Relaxed structures from a DFT study of a Mo vacancy near the interface of amorphous HfO2 on monolayer MoS2

They can include metastable forms and reference structures, such as a clean host or a free molecule. Learned potentials proposed many of the starting structures, and made any amorphous part.

A periodic cell (H8Hf46Mo15O96S32, charge +3, net moment 1 μB), relaxed in r2SCAN+rVV10:
197
Lattice="12.6898 0 0 0 10.9897 0 0 0 19.6023" pbc="T T T"
S 4.29 1.575 1.519
S 7.473 1.593 1.518
S 10.628 1.603 1.546
S 2.685 4.289 1.516
S 5.876 4.327 1.502
S 9.042 4.32 1.527
S 12.206 4.267 1.524
S 1.09 6.954 1.492
S 4.245 7.091 1.508
S 7.44 7.077 1.489
S 10.628 7.073 1.483
S 2.789 9.838 1.526
S 5.896 9.864 1.508
S 9.036 9.862 1.495
S 1.123 1.546 1.558
S 12.586 9.638 2.207
Mo 12.221 6.114 3.031
Mo 5.856 6.174 3.048
Mo 7.438 8.909 3.048
Mo 4.311 8.96 3.035
Mo 2.755 0.67 3.148
Mo 5.888 0.682 3.078
Mo 9.053 0.665 3.087
Mo 12.187 0.804 3.127
Mo 1.118 3.389 3.111
Mo 4.299 3.423 3.065
Mo 7.457 3.427 3.076
Mo 10.608 3.433 3.118
Mo 2.69 6.107 3.077
Mo 9.026 6.162 3.055
Mo 10.498 8.869 3.071
S 12.371 9.714 4.312
S 1.159 7.069 4.545
S 7.457 1.597 4.644
S 5.87 4.363 4.622
S 4.267 7.107 4.603
S 7.43 7.085 4.611
S 10.607 7.066 4.608
S 5.878 9.834 4.638
S 8.992 9.801 4.606
S 2.755 9.894 4.634
S 1.098 1.578 4.694
S 4.34 1.629 4.65
S 10.578 1.608 4.689
S 2.725 4.307 4.651
S 9.012 4.367 4.655
S 12.225 4.356 4.66
H 8.984 10.032 6.754
H 11.179 7.402 7.06
O 11.897 10.543 7.056
O 2.567 1.998 7.169
O 12.106 2.473 7.186
H 9.114 3.347 7.172
O 12.106 7.46 7.326
H 6.33 5.364 7.428
O 9.179 10.74 7.373
Hf 10.763 1.107 7.535
O 6.761 6.232 7.52
O 3.654 6.545 7.645
O 1.581 4.74 7.702
O 5.343 3.806 7.817
O 4.356 9.743 7.789
O 9.028 2.726 7.915
O 1.939 9.751 7.895
O 5.225 1.029 8.242
Hf 1.067 2.76 8.223
Hf 3.157 0.454 8.283
Hf 3.634 4.673 8.334
O 11.05 4.901 8.314
Hf 12.688 9.266 8.348
Hf 0.068 5.822 8.535
O 7.631 8.91 8.476
Hf 3.273 8.187 8.591
Hf 6.645 2.527 8.655
Hf 6.033 10.139 8.842
O 1.282 7.52 8.988
O 1.061 1.048 9.22
Hf 7.254 6.961 9.244
O 7.559 0.611 9.255
O 10.603 0.623 9.428
O 9.177 6.376 9.409
O 10.765 8.774 9.379
Hf 9.161 9.99 9.421
O 7.527 4.36 9.541
O 5.353 8.039 9.537
O 2.855 3.185 9.602
Hf 9.637 4.347 9.624
O 0.438 4.027 9.893
O 3.848 5.417 10.208
O 3.212 0.137 10.283
O 0.462 9.697 10.296
O 6.02 2.484 10.52
O 12.286 6.465 10.451
O 11.236 3.155 10.564
O 3.085 8.219 10.691
O 5.835 10.526 10.769
Hf 10.27 7.293 10.944
O 8.515 8.488 10.856
O 8.675 2.626 10.972
Hf 1.219 0.488 11.146
O 6.551 6.173 11.093
Hf 0.913 7.952 11.138
Hf 10.395 1.499 11.32
Hf 4.674 6.957 11.265
O 8.973 10.891 11.313
Hf 7.178 0.997 11.414
O 10.305 5.282 11.381
Hf 3.087 3.871 11.526
Hf 6.921 4.111 11.571
Hf 12.243 4.642 11.759
O 1.588 5.234 11.924
Hf 4.09 10.171 11.859
O 1.898 2.202 12.117
O 11.7 8.22 12.112
O 12.122 0.706 12.193
O 5.006 4.117 12.355
O 2.094 10.153 12.427
O 5.252 8.563 12.48
Hf 8.34 9.233 12.777
O 4.591 0.605 13.041
O 6.979 2.354 13.024
O 8.275 4.62 13.042
O 9.361 7.332 12.992
O 1.571 7.783 12.984
O 3.829 6.461 13.093
O 7.184 10.8 13.151
O 9.893 1.64 13.291
O 12.364 3.469 13.397
O 10.03 9.773 13.543
O 12.246 6.041 13.579
O 2.883 3.941 13.713
Hf 1.892 5.996 13.966
Hf 11.259 0.302 14.149
Hf 11.139 7.881 14.063
Hf 1.418 2.503 14.158
O 6.104 5.892 14.203
Hf 8.623 2.96 14.296
Hf 5.087 7.671 14.32
Hf 1.679 9.375 14.349
Hf 5.983 0.833 14.438
Hf 8.134 6.23 14.4
O 7.256 8.259 14.379
Hf 4.746 4.392 14.482
O 12.336 9.525 14.544
O 1.799 0.461 14.658
O 3.635 9.046 14.811
O 10.077 6.102 15.131
O 4.89 2.432 15.171
Hf 11.649 4.711 15.181
O 1.022 4.503 15.314
O 1.457 7.457 15.337
O 12.539 1.677 15.373
O 7.608 1.722 15.537
O 10.274 3.201 15.483
O 7.889 4.473 15.526
O 3.536 5.791 15.458
O 5.791 10.261 15.666
O 10.271 0.481 15.833
O 10.021 8.655 15.885
O 2.351 2.519 16.115
O 12.075 6.518 16.347
O 5.322 7.751 16.346
O 7.936 6.892 16.486
O 5.368 4.455 16.628
Hf 7.154 8.853 16.563
O 1.72 9.602 16.617
Hf 1.358 0.641 16.717
Hf 3.971 9.45 16.827
Hf 11.313 2.03 17.053
Hf 4.314 2.374 17.124
Hf 10.264 7.05 17.101
O 11.92 4.04 17.169
Hf 0.915 7.67 17.218
O 8.168 10.462 17.189
O 3.417 0.458 17.315
Hf 1.315 3.921 17.285
Hf 7.273 5.028 17.336
O 12.157 0.058 17.445
Hf 3.885 5.933 17.441
Hf 10.35 10.115 17.365
Hf 7.83 1.498 17.506
O 1.705 5.863 17.849
O 3.145 7.857 17.792
O 11.723 8.383 17.948
O 5.891 1.49 17.955
O 0.63 2.156 18.026
O 3.333 3.932 18.068
O 5.736 9.376 18.137
O 9.829 1.223 18.228
O 7.891 3.388 18.159
O 9.262 5.607 18.24
O 9.094 8.452 18.297
O 5.736 6.105 18.531
H 5.927 10.267 18.473
H 9.645 4.78 18.555
H 5.892 7 18.86
H 8.982 8.163 19.206

A periodic cell (H8Hf46Mo15O96S32, charge +4), relaxed in r2SCAN+rVV10:
197
Lattice="12.6898 0 0 0 10.9897 0 0 0 19.6023" pbc="T T T"
S 7.485 1.634 1.544
S 2.695 4.335 1.547
S 5.89 4.366 1.521
S 1.084 6.971 1.491
S 4.251 7.131 1.531
S 7.457 7.114 1.505
S 10.65 7.127 1.492
S 5.909 9.902 1.529
S 9.054 9.906 1.511
S 1.141 1.582 1.602
S 4.289 1.599 1.554
S 10.651 1.642 1.579
S 12.219 4.284 1.561
S 9.065 4.356 1.552
S 2.789 9.86 1.569
S 12.595 9.71 2.215
Mo 12.261 6.159 3.021
Mo 5.904 0.718 3.103
Mo 9.07 0.706 3.108
Mo 1.139 3.423 3.149
Mo 4.313 3.463 3.084
Mo 7.473 3.47 3.098
Mo 2.698 6.158 3.112
Mo 5.873 6.215 3.066
Mo 9.051 6.203 3.068
Mo 7.457 8.947 3.062
Mo 10.519 8.915 3.089
Mo 4.323 8.996 3.056
Mo 2.765 0.71 3.208
Mo 12.207 0.849 3.172
Mo 10.62 3.472 3.152
S 12.383 9.749 4.341
S 5.886 4.408 4.638
S 1.183 7.076 4.604
S 4.284 7.148 4.625
S 7.452 7.123 4.623
S 10.636 7.116 4.613
S 9.008 9.841 4.618
S 1.113 1.626 4.748
S 7.472 1.639 4.664
S 10.587 1.648 4.722
S 4.364 1.678 4.676
S 2.754 4.346 4.673
S 9.027 4.415 4.678
S 12.242 4.413 4.678
S 2.772 9.944 4.674
S 5.896 9.868 4.657
H 8.993 10.044 6.762
H 11.167 7.382 7.123
O 11.905 10.54 7.056
O 2.557 2.001 7.179
O 12.102 2.497 7.223
H 9.156 3.335 7.187
O 12.104 7.451 7.345
O 9.186 10.753 7.381
H 6.346 5.336 7.458
O 6.797 6.198 7.543
Hf 10.781 1.109 7.566
O 1.624 4.731 7.602
O 3.683 6.557 7.615
O 5.357 3.808 7.792
O 4.345 9.744 7.783
O 9.069 2.715 7.932
O 1.931 9.739 7.904
O 5.207 1.027 8.237
Hf 3.134 0.454 8.287
Hf 1.063 2.795 8.267
Hf 3.638 4.678 8.285
O 11.07 4.91 8.344
Hf 12.68 9.25 8.346
Hf 0.147 5.804 8.545
O 7.622 8.916 8.453
Hf 3.285 8.181 8.591
Hf 6.628 2.507 8.656
Hf 6.021 10.142 8.83
O 1.308 7.501 8.998
O 1.047 1.052 9.224
O 7.543 0.608 9.251
Hf 7.265 6.992 9.251
O 9.18 6.338 9.394
O 10.751 8.76 9.375
Hf 9.152 9.982 9.418
O 10.599 0.593 9.451
O 5.351 8.032 9.53
O 2.906 3.156 9.566
O 7.538 4.306 9.55
Hf 9.646 4.303 9.636
O 0.543 4.159 9.838
O 3.799 5.436 10.173
O 3.192 0.135 10.29
O 0.455 9.68 10.298
O 12.276 6.48 10.45
O 5.991 2.47 10.518
O 11.187 3.106 10.582
O 3.092 8.228 10.703
O 8.495 8.452 10.832
O 5.814 10.513 10.759
Hf 10.279 7.277 10.934
O 8.627 2.586 11.007
Hf 1.202 0.475 11.142
O 6.545 6.154 11.065
Hf 0.915 7.938 11.144
Hf 10.37 1.48 11.335
Hf 4.667 6.937 11.26
O 8.935 10.859 11.312
Hf 7.147 0.982 11.419
O 10.317 5.268 11.374
Hf 3.054 3.892 11.49
Hf 6.901 4.092 11.564
Hf 12.256 4.603 11.661
O 1.583 5.267 11.937
Hf 4.074 10.146 11.85
O 1.849 2.227 12.083
O 11.69 8.216 12.116
O 12.106 0.683 12.211
O 4.973 4.135 12.322
O 2.083 10.159 12.439
O 5.257 8.546 12.472
Hf 8.32 9.218 12.761
O 4.577 0.574 13.048
O 6.939 2.348 13.037
O 8.262 4.606 13.032
O 9.348 7.319 12.98
O 1.574 7.791 12.993
O 3.822 6.459 13.093
O 7.171 10.788 13.159
O 9.876 1.612 13.314
O 12.357 3.495 13.376
O 10.008 9.76 13.546
O 12.257 6.066 13.608
O 2.865 3.935 13.693
Hf 1.873 5.994 13.963
Hf 11.262 0.268 14.132
Hf 1.388 2.526 14.128
Hf 11.125 7.864 14.053
O 6.095 5.876 14.197
Hf 8.601 2.943 14.28
Hf 5.079 7.661 14.313
Hf 5.963 0.818 14.44
Hf 8.125 6.216 14.388
O 7.248 8.243 14.376
Hf 1.671 9.366 14.351
Hf 4.726 4.384 14.461
O 1.754 0.469 14.645
O 12.323 9.502 14.554
O 3.628 9.044 14.815
O 10.067 6.101 15.129
O 4.875 2.428 15.161
Hf 11.645 4.718 15.157
O 12.51 1.679 15.345
O 1.012 4.497 15.314
O 1.448 7.456 15.35
O 7.605 1.705 15.543
O 10.264 3.197 15.472
O 7.89 4.456 15.524
O 3.525 5.778 15.451
O 5.789 10.25 15.681
O 10.279 0.467 15.849
O 9.968 8.654 15.902
O 2.332 2.518 16.11
O 5.318 7.74 16.342
O 12.057 6.514 16.375
O 7.924 6.87 16.48
O 5.356 4.441 16.624
Hf 7.155 8.835 16.558
O 1.711 9.608 16.619
Hf 1.374 0.646 16.701
Hf 3.977 9.442 16.83
Hf 11.292 2.037 17.045
Hf 4.306 2.386 17.115
Hf 10.234 7.035 17.1
O 11.908 4.035 17.161
Hf 0.907 7.669 17.222
O 8.159 10.458 17.209
O 3.416 0.458 17.296
Hf 1.3 3.919 17.283
Hf 7.253 5.021 17.332
O 12.134 0.059 17.396
Hf 3.873 5.928 17.434
Hf 10.306 10.089 17.382
Hf 7.809 1.494 17.513
O 1.696 5.859 17.828
O 3.134 7.853 17.789
O 11.687 8.405 17.939
O 5.874 1.499 17.961
O 0.599 2.131 18.011
O 3.314 3.929 18.065
O 5.74 9.339 18.145
O 9.82 1.231 18.229
O 7.875 3.383 18.166
O 9.241 5.598 18.248
O 9.053 8.429 18.303
O 5.722 6.097 18.529
H 5.94 10.214 18.511
H 9.622 4.773 18.572
H 5.876 6.995 18.854
H 8.906 8.133 19.206

A periodic cell (H8Hf46Mo15O96S32, charge +4), relaxed in r2SCAN+rVV10:
197
Lattice="12.6898 0 0 0 10.9897 0 0 0 19.6023" pbc="T T T"
S 1.346 1.217 1.641
S 4.51 1.238 1.593
S 7.697 1.26 1.562
S 10.889 1.273 1.629
S 2.929 3.96 1.618
S 6.097 4 1.562
S 9.311 4.015 1.564
S 12.5 4.004 1.607
S 1.421 6.721 1.62
S 4.498 6.751 1.598
S 7.701 6.755 1.551
S 10.943 6.798 1.605
S 3.018 9.503 1.558
S 6.135 9.511 1.58
S 9.322 9.518 1.626
S 12.624 9.458 1.948
Mo 6.115 0.341 3.137
Mo 9.267 0.364 3.149
Mo 7.7 3.103 3.107
Mo 6.115 5.837 3.12
Mo 9.295 5.859 3.105
Mo 4.547 8.603 3.13
Mo 7.691 8.569 3.134
Mo 2.949 0.299 3.18
Mo 12.42 0.385 3.243
Mo 1.36 3.062 3.2
Mo 4.533 3.079 3.153
Mo 10.875 3.124 3.16
Mo 2.943 5.793 3.164
Mo 12.509 5.836 3.172
Mo 10.864 8.612 3.212
S 2.896 9.423 4.622
S 4.537 1.24 4.714
S 7.678 1.287 4.692
S 10.791 1.312 4.736
S 2.965 3.976 4.746
S 6.131 4.013 4.684
S 9.265 4.05 4.677
S 12.461 4.015 4.734
S 7.702 6.744 4.679
S 10.859 6.748 4.701
S 1.377 6.765 4.677
S 4.541 6.755 4.695
S 6.119 9.501 4.707
S 9.238 9.495 4.684
S 1.346 1.225 4.763
S 12.415 9.563 4.935
O 11.933 9.929 6.369
H 9.523 10.182 6.604
O 2.452 2.088 7.199
H 8.695 3.757 7.193
O 12.062 2.248 7.256
H 10.9 7.361 7.316
O 9.47 10.834 7.317
H 6.231 5.512 7.437
O 11.858 7.368 7.439
O 6.717 6.351 7.533
Hf 10.299 1.666 7.622
O 1.467 4.752 7.572
O 3.563 6.63 7.585
O 8.643 2.955 7.742
O 5.246 3.941 7.759
O 1.831 9.825 7.85
O 4.272 9.832 7.76
O 5.12 1.129 8.233
Hf 3.062 0.538 8.287
Hf 0.978 2.823 8.346
Hf 3.504 4.741 8.256
O 10.923 4.711 8.358
O 7.586 9.039 8.447
Hf 12.674 9.134 8.355
Hf 6.476 2.642 8.639
Hf 12.652 5.734 8.553
Hf 3.222 8.257 8.559
Hf 5.965 10.24 8.801
O 1.189 7.543 8.882
O 7.518 0.731 9.118
O 1.022 1.079 9.261
Hf 7.204 7.071 9.263
O 10.736 8.971 9.334
O 10.453 0.884 9.38
O 9.156 6.492 9.405
Hf 9.096 10.125 9.373
O 2.877 3.199 9.545
O 5.277 8.132 9.513
O 7.43 4.502 9.583
Hf 9.535 4.469 9.796
O 0.512 4.242 9.892
O 3.703 5.527 10.131
O 3.16 0.171 10.268
O 0.461 9.675 10.277
O 12.171 6.573 10.398
O 5.917 2.579 10.517
O 11.091 3.26 10.694
O 2.988 8.251 10.656
O 5.821 10.627 10.73
O 8.472 8.608 10.819
Hf 10.223 7.434 10.949
O 8.559 2.715 10.961
O 6.471 6.303 11.099
Hf 1.156 0.509 11.171
Hf 0.879 7.929 11.162
O 8.883 0.01 11.268
Hf 4.571 7.011 11.26
Hf 7.109 1.127 11.407
Hf 10.324 1.599 11.36
Hf 2.928 3.995 11.44
O 10.253 5.44 11.445
Hf 6.788 4.223 11.576
Hf 12.2 4.726 11.694
Hf 4.067 10.272 11.843
O 1.514 5.464 11.924
O 1.783 2.299 12.073
O 11.66 8.31 12.113
O 12.044 0.745 12.182
O 4.856 4.278 12.281
O 5.186 8.648 12.443
O 2.095 10.259 12.459
Hf 8.27 9.352 12.751
O 4.568 0.719 13
O 6.88 2.484 13.02
O 8.188 4.73 13.011
O 9.292 7.456 12.975
O 1.506 7.916 13.012
O 3.759 6.587 13.119
O 7.142 10.934 13.149
O 9.822 1.738 13.312
O 12.322 3.603 13.384
O 9.965 9.884 13.516
O 12.204 6.176 13.615
O 2.775 4.061 13.662
Hf 1.805 6.109 13.981
Hf 1.342 2.625 14.136
Hf 11.07 7.982 14.063
Hf 11.21 0.386 14.15
O 6.028 5.989 14.188
Hf 8.547 3.078 14.282
Hf 5.037 7.794 14.307
Hf 5.918 0.948 14.438
Hf 4.641 4.511 14.447
Hf 8.063 6.338 14.375
O 7.189 8.367 14.356
Hf 1.626 9.484 14.367
O 1.716 0.577 14.649
O 12.27 9.621 14.555
O 3.58 9.158 14.821
O 4.806 2.55 15.137
O 10.008 6.218 15.114
Hf 11.586 4.829 15.173
O 0.953 4.615 15.328
O 12.462 1.793 15.352
O 1.396 7.573 15.364
O 7.545 1.837 15.529
O 10.207 3.314 15.469
O 7.836 4.583 15.509
O 3.444 5.863 15.469
O 5.738 10.366 15.658
O 10.213 0.581 15.836
O 9.919 8.77 15.881
O 2.281 2.638 16.11
O 5.267 7.856 16.34
O 11.994 6.634 16.369
O 7.868 6.988 16.462
O 5.301 4.553 16.613
Hf 7.101 8.957 16.559
O 1.659 9.72 16.63
Hf 1.315 0.762 16.709
Hf 3.92 9.556 16.835
Hf 11.24 2.147 17.047
Hf 4.254 2.509 17.103
Hf 10.167 7.155 17.094
O 11.85 4.148 17.169
Hf 0.841 7.785 17.229
O 8.102 10.583 17.184
O 3.365 0.576 17.295
Hf 1.242 4.036 17.292
Hf 7.206 5.133 17.322
O 12.084 0.173 17.406
Hf 3.821 6.037 17.441
Hf 10.256 10.216 17.373
Hf 7.763 1.613 17.502
O 3.087 7.961 17.796
O 5.824 1.619 17.942
O 1.627 5.978 17.854
O 11.612 8.515 17.938
O 0.556 2.249 18.017
O 3.262 4.05 18.069
O 5.68 9.486 18.138
O 9.767 1.339 18.221
O 7.83 3.498 18.157
O 9.182 5.718 18.25
O 8.966 8.551 18.269
O 5.69 6.195 18.523
H 5.875 10.371 18.488
H 9.561 4.899 18.59
H 5.848 7.089 18.857
H 8.844 8.306 19.191

A periodic cell (H8Hf46Mo15O96S32, charge +4), relaxed in r2SCAN+rVV10:
197
Lattice="12.6898 0 0 0 10.9897 0 0 0 19.6023" pbc="T T T"
S 6.065 4.009 1.548
S 7.67 6.769 1.538
S 2.983 9.515 1.543
S 1.308 1.227 1.632
S 4.476 1.248 1.578
S 7.666 1.27 1.552
S 10.855 1.283 1.623
S 2.893 3.97 1.605
S 9.278 4.026 1.553
S 12.466 4.018 1.598
S 1.386 6.737 1.612
S 4.465 6.761 1.58
S 10.908 6.812 1.598
S 6.104 9.523 1.566
S 9.286 9.533 1.614
S 12.583 9.469 1.945
Mo 6.081 0.352 3.124
Mo 9.233 0.373 3.144
Mo 4.499 3.089 3.138
Mo 7.666 3.113 3.095
Mo 10.841 3.137 3.149
Mo 2.91 5.803 3.149
Mo 6.082 5.848 3.103
Mo 9.26 5.869 3.094
Mo 4.515 8.614 3.111
Mo 7.661 8.583 3.121
Mo 2.916 0.311 3.167
Mo 12.383 0.395 3.236
Mo 1.326 3.073 3.19
Mo 12.475 5.847 3.165
Mo 10.816 8.626 3.209
S 2.863 9.432 4.603
S 4.504 1.252 4.699
S 7.642 1.297 4.682
S 10.758 1.328 4.727
S 2.933 3.986 4.733
S 6.097 4.025 4.669
S 12.428 4.025 4.725
S 9.23 4.06 4.665
S 1.345 6.773 4.667
S 4.508 6.766 4.677
S 7.666 6.756 4.665
S 10.822 6.757 4.693
S 6.083 9.512 4.692
S 9.193 9.51 4.69
S 1.315 1.233 4.753
S 12.377 9.555 4.917
O 11.885 9.894 6.365
H 10.069 10.235 6.744
O 2.449 2.076 7.189
H 8.64 3.783 7.188
O 12.063 2.229 7.251
H 10.887 7.349 7.325
O 9.528 10.851 7.264
H 6.226 5.511 7.425
O 11.846 7.343 7.438
O 6.721 6.344 7.522
Hf 10.285 1.714 7.636
O 1.46 4.738 7.562
O 3.567 6.619 7.564
O 8.593 2.963 7.708
O 5.242 3.938 7.744
O 4.274 9.82 7.743
O 1.83 9.81 7.831
O 5.119 1.12 8.216
Hf 3.499 4.734 8.242
Hf 3.062 0.522 8.27
Hf 0.98 2.807 8.341
O 10.911 4.657 8.352
O 7.59 9.033 8.435
Hf 12.686 9.108 8.35
Hf 12.639 5.708 8.541
Hf 3.228 8.241 8.546
Hf 6.469 2.635 8.618
Hf 5.97 10.232 8.777
O 1.197 7.516 8.865
O 7.534 0.724 9.065
O 1.026 1.063 9.253
Hf 7.209 7.065 9.252
O 10.74 8.989 9.3
Hf 9.096 10.138 9.346
O 10.449 0.906 9.384
O 9.167 6.49 9.388
O 2.876 3.194 9.534
O 5.279 8.123 9.498
O 7.428 4.51 9.578
Hf 9.528 4.468 9.806
O 0.509 4.231 9.89
O 3.701 5.526 10.113
O 3.165 0.16 10.249
O 0.475 9.652 10.268
O 12.163 6.568 10.374
O 5.921 2.574 10.501
O 2.991 8.24 10.643
O 11.084 3.266 10.711
O 5.837 10.624 10.707
O 8.483 8.613 10.8
O 8.556 2.713 10.949
Hf 10.225 7.44 10.933
O 6.476 6.306 11.092
O 8.878 0.011 11.248
Hf 1.159 0.496 11.164
Hf 0.889 7.901 11.151
Hf 4.574 7.003 11.251
Hf 7.109 1.129 11.4
Hf 10.327 1.597 11.358
Hf 2.918 3.996 11.424
O 10.251 5.45 11.444
Hf 6.782 4.222 11.565
Hf 12.196 4.73 11.693
Hf 4.079 10.271 11.823
O 1.512 5.481 11.906
O 1.785 2.293 12.06
O 11.665 8.301 12.097
O 12.047 0.739 12.173
O 4.849 4.283 12.262
O 5.191 8.646 12.427
O 2.113 10.262 12.452
Hf 8.272 9.354 12.733
O 4.586 0.724 12.971
O 6.879 2.486 13.009
O 8.186 4.73 12.998
O 9.292 7.459 12.96
O 1.508 7.919 13.003
O 3.76 6.589 13.112
O 7.149 10.938 13.142
O 9.819 1.733 13.307
O 12.326 3.603 13.377
O 9.969 9.884 13.497
O 2.77 4.065 13.645
O 12.208 6.176 13.605
Hf 1.804 6.111 13.973
Hf 11.07 7.983 14.047
Hf 11.211 0.385 14.145
Hf 1.344 2.623 14.125
O 6.028 5.989 14.176
Hf 8.549 3.08 14.272
Hf 5.041 7.798 14.294
O 7.19 8.368 14.342
Hf 5.92 0.95 14.426
Hf 4.638 4.515 14.434
Hf 8.064 6.34 14.361
Hf 1.629 9.486 14.357
O 12.272 9.62 14.542
O 1.719 0.577 14.639
O 3.583 9.157 14.811
O 4.803 2.551 15.12
O 10.011 6.221 15.1
Hf 11.587 4.83 15.167
O 12.464 1.792 15.342
O 0.953 4.616 15.319
O 1.397 7.573 15.355
O 7.544 1.839 15.517
O 10.208 3.316 15.459
O 7.838 4.586 15.497
O 3.44 5.859 15.461
O 5.739 10.366 15.643
O 10.213 0.581 15.826
O 9.923 8.772 15.868
O 2.283 2.639 16.098
O 5.269 7.857 16.327
O 11.996 6.631 16.362
O 7.87 6.991 16.449
Hf 7.103 8.959 16.546
O 5.302 4.553 16.599
O 1.661 9.72 16.62
Hf 1.316 0.762 16.699
Hf 3.921 9.556 16.824
Hf 11.242 2.146 17.037
Hf 4.255 2.51 17.09
Hf 10.169 7.157 17.081
O 11.851 4.147 17.16
Hf 0.842 7.785 17.22
O 8.103 10.584 17.172
O 3.367 0.576 17.283
Hf 1.244 4.036 17.283
Hf 7.207 5.135 17.309
O 12.086 0.174 17.397
Hf 3.821 6.036 17.431
Hf 10.259 10.217 17.363
Hf 7.765 1.614 17.491
O 1.629 5.978 17.847
O 3.089 7.961 17.785
O 5.825 1.619 17.927
O 11.614 8.516 17.926
O 0.559 2.25 18.007
O 7.829 3.5 18.144
O 3.264 4.049 18.058
O 5.683 9.488 18.125
O 9.768 1.34 18.21
O 9.182 5.72 18.236
O 8.969 8.552 18.257
O 5.69 6.195 18.511
H 5.876 10.373 18.473
H 9.562 4.901 18.577
H 5.849 7.088 18.847
H 8.848 8.31 19.18
